Calculated properties

DFT (PBEsol) run on InScSeTe [#6], 1/1 SL finished: volume = 25.1 Å³ per atom
rVV10 run on SSeTa [#8] finished: density of states within about 0.4 eV of the Fermi level = 0.496 states/eV per atom
r2SCAN meta-GGA run on AgCo₈Fe [#13], 2/2 SL finished: net magnetic moment = 1.75 μB per atom
DFT (PBEsol) run on Cd₂Hg₂SeTe₃ [#156], 4/4 SL finished: volume = 32.8 Å³ per atom
r2SCAN meta-GGA run on RhAuIn4 [P4/mmm] finished: volume = 22.3 Å³ per atom
r2SCAN meta-GGA run on AsLu₂N [#166] finished: formation energy = -1.66 eV per atom
r2SCAN meta-GGA run on CoGaGe [#62] finished: density of states within about 0.4 eV of the Fermi level = 0.561 states/eV per atom
GW (G0W0 from r2SCAN) run on chalcopyrite BCuSe₂ [#122] finished: median energy of the optical transitions = 5.495 eV
r2SCAN meta-GGA run on HfNNb₂ [#129] finished: volume = 15.1 Å³ per atom
DFT (PBEsol) run on Ni₄Si [#65] finished: reflectance at 589 nm = 58.08 %, refractive index at 589 nm = 2.444, refractive index at 193 nm = 1.234, extinction coefficient at 193 nm = 1.923
PET-OMat-S (machine-learned potential) run on GaHfInTi [#99] finished: volume = 18.8 Å³ per atom
MACE-MPA-0 (machine-learned potential) run on In₂SSe [#129], 2/2 SL finished: formation energy = -0.41 eV per atom
PET-OMat-S (machine-learned potential) run on MnRuP4 [P2/m] finished: volume = 14.0 Å³ per atom
r2SCAN meta-GGA run on LiBSe2 [I-42d] finished: median energy of the optical transitions = 6.385 eV
PET-OMat-S (machine-learned potential) run on MnO₂Se₂Sr₂Zn [#156] finished: shear modulus (Hill average) = 25.50 GPa, Young's modulus (Hill average) = 66.18 GPa, elastic constant C11 = 93.06 GPa, elastic constant C12 = 42.01 GPa, elastic constant C13 = 36.65 GPa, elastic constant C33 = 76.91 GPa
GLLB-SC run on ZnSe [P42/mnm] finished: hole mass (harmonic mean over directions) = 0.348 m_e [observed: ZnSe (zincblende, F-43m): hole mass 0.6 m_e (300 K)]